First-principles data

Task: estimate the r2SCAN+D3(BJ) result for a sheet of Ta2W2O11 (R-3m) (2 layers).
Answer: valence band maximum below the vacuum level 9.3 eV

Task: estimate the hybrid DFT (HSE06) result for the (110) surface of RbIO3 (Pmn2_1, #31) (film thickness 10.9 Å).
Answer: valence band maximum below the vacuum level 6.5 eV

Q: What does DFT (PBEsol) give for the (010) surface of ZnCd2SeTe2 (Cm, #8) (film thickness 8.8 Å)?
A: The valence band maximum below the vacuum level is 5.4 eV.

Q: What does r2SCAN+rVV10 give for a sheet of Sn4GeS5Se5 (Cm) (2 layers) (remark: doubtful)?
A: The valence band maximum below the vacuum level is 6.6 eV.

Task: estimate the hybrid DFT (HSE06) result for Se_S (site 1 of 3) in a sheet of AlInS3 (1 of 24 replaced).
Answer: valence band maximum below the vacuum level 7.4 eV

Q: What does DFT (r2SCAN) give for the (110) surface of AgLa3O6 (P2/m, #10) (film thickness 9.5 Å)?
A: The valence band maximum below the vacuum level is 5.6 eV.

Task: estimate the HSE12+SOC result for a (11-20) film of Ba6Pd2Zn (about 8 Å thick (on the ordered crystal's own axes), with Ca for the outermost Ba).
Answer: valence band maximum below the vacuum level 2.5 eV

Q: What does DFT-LDA give for an ultrathin sheet of TiZr2S3Se3 (Cm, #8) (number of layers: 1)?
A: The valence band maximum below the vacuum level is 5.8 eV.